Computed values

Calculations on the reactant complex of the gas-phase oxidative addition Ir(Me-amd)(CO)2 + CH3OH → IrH(Me-amd)(CH3O)(CO)2 (singlet; Me-amd: N,N'-dimethylacetamidinate) with ωB97X-D3(BJ) yield a O-H distance (bond that the reaction breaks) of 0.97 Å, a O-H Mayer bond order (bond that the reaction breaks) of 0.90, a Ir-O distance (bond that the reaction forms) of 3.37 Å, a Ir-O Mayer bond order (bond that the reaction forms) of 0.00, a Ir-H distance (bond that the reaction forms) of 2.45 Å and a Ir-H Mayer bond order (bond that the reaction forms) of 0.11.
With HSE06//r2SCAN+rVV10, we obtain for rutile SnO<sub>2</sub>(110), initially bare, after 4.7 H per nm² were adsorbed (1.29 nm² supercell) (remark: a rebuilt layer, which a real surface needn't reach; electrons probably enter the slab's conduction band, so it's sensitive to the cell and method; its electronic state is in doubt; sensitive to the slab's thickness) a shift of the vacuum level from the unmodified surface (against the potential deep in the slab) of -2.05 eV.
With harmonic transition-state theory on rev-vdW-DF2, we obtain for the bond scission of adsorbed BH<sub>2</sub> that gives BH* and H* on platinum (111) (remark: this method missed its lab check on barriers; no saddle was found on the path) a log10 of the forward rate constant in s⁻¹ (200 °C) of 13.0, a log10 of the forward rate constant in s⁻¹ (300 °C) of 13.1, a log10 of the forward rate constant in s⁻¹ (400 °C) of 13.1 and a log10 of the backward rate constant in s⁻¹ (300 °C, per site at unit coverages) of 6.5.
With optB88-vdW//rev-vdW-DF2, we obtain for the decomposition of SiH<sub>3</sub>N(CH<sub>3</sub>)<sub>2</sub>* to SiH<sub>2</sub>N(CH<sub>3</sub>)<sub>2</sub>* + H* over Co/Si-terminated CoSi(100) in the presence of coadsorbed PF<sub>3</sub> (4.3 nm⁻²) (supercell area of 1.17 nm²) (remark: the same calculation in rev-vdW-DF2 missed its lab check on clean surfaces' barriers; an adsorbed state may be short-lived) an activation barrier from the adsorbed reactant of 0.27 eV.